We ran r2SCAN on Ti-site Ru in TiNbO₄ (space group Pmma, orthorhombic) (1 of 4 replaced) and found that its unit-cell parameter a is 3.830 Å, its b lattice parameter is 5.804 Å, its unit cell dimension c is 9.386 Å, its average distance from the impurity site to the 5 nearest atoms is 2.063 Å and its ΔV_atom/V_atom is -4.265 %. We ran r²SCAN+D3(BJ) on ScAlSe3 (space group P3m1) and found that its unit-cell parameter a is 3.854 Å, its unit cell dimension c is 9.490 Å, its theoretical density is 4.201 g/cm³, its ⟨dNN⟩ is 2.462 Å and its average layer spacing d_avg is 9.490 Å. When BaPdF4 (space group I4/mcm) is calculated with PBE, the unit-cell parameter a is 6.274 Å and the unit cell dimension c is 11.04 Å. As measured, BaPdF4 (I4/mcm) has a = 6.12, c = 10.981 Å (KBrF4 type). When Zn-site Mg in CaZn₂As₂ (space group P3̄m1, trigonal) (1 of 12 replaced) is calculated with r2SCAN, the unit-cell parameter a is 4.164 Å, the unit cell dimension c is 7.008 Å, the average distance from the impurity site to the 4 nearest atoms is 2.594 Å and the ΔV_atom/V_atom is 0.966 %.